At the r2SCAN meta-GGA level, the (1 1 0) surface plane of Mg₂AgGa₃ in #63 shows a surface energy of 0.6 J/m2.